short-circuited Mo(110)/Pca2_1-ZrO2(001)/Mo(110) heterostructure, 8 cation planes thick, bcc Mo strained to fit the film, abrupt single-domain model, polarization counted from cubic fluorite, with 1/2 F added for each outermost cation at its top interface, polarized toward the top interface by TASK on r2SCAN+rVV10 geometries (remark: not checked against measurements) -> out-of-plane internal field E_int in the film (positive if parallel to the polarization) 0.7 MV/cm
a shorted capacitor of polar (Pca21) Hf0.5Zr0.5O2 (001) between W(110) electrodes, 8 cation planes thick, ordered alloy, bcc W strained to fit the film, abrupt single-domain model, polarization counted from cubic fluorite, with 1/2 N added for each outermost cation at its top interface, polarized away from the top interface by PBEsol on r2SCAN+rVV10 geometries (remark: not checked against measurements) -> out-of-plane internal field E_int in the film (positive if parallel to the polarization) 1.7 MV/cm
a shorted capacitor of polar (Pca21) ZrO2 (001) between Ti-ended TiN(111) electrodes, 8 cation planes thick, rock-salt TiN strained to fit the film, abrupt single-domain model, polarization counted from cubic fluorite, with 1/2 O removed and 1/2 N added for each outermost cation at its top interface, polarized toward the top interface by LDA on r2SCAN+rVV10 geometries (remark: not checked against measurements; a band edge is near the Fermi level in r2SCAN+rVV10, so carriers may spill into the film) -> out-of-plane internal field E_int in the film (positive if parallel to the polarization) -2.9 MV/cm
short-circuited Mo(110)/wurtzite Al0.67Sc0.33N(0001)/Mo(110) capacitor, 8 cation planes thick, ordered alloy with zigzag chains of the rarer cation, bcc Mo strained to fit the film, single domain, with In in place of all the outermost cations at its top interface, polarized away from the top interface by PBEsol on r2SCAN+rVV10 geometries (remark: not checked against measurements; an interface reacted) -> out-of-plane internal field E_int in the film (positive if parallel to the polarization) -0.5 MV/cm
a shorted capacitor of polar (Pca21) Hf0.5Zr0.5O2 (001) between Ti-ended TiN(111) electrodes, 8 cation planes thick, ordered alloy, rock-salt TiN strained to fit the film, abrupt single-domain model, polarization counted from cubic fluorite, with 1/2 O added and 1/2 H added for each outermost cation at its top interface, polarized toward the top interface by TASK on r2SCAN+rVV10 geometries (remark: not checked against measurements) -> out-of-plane internal field E_int in the film (positive if parallel to the polarization) -0.2 MV/cm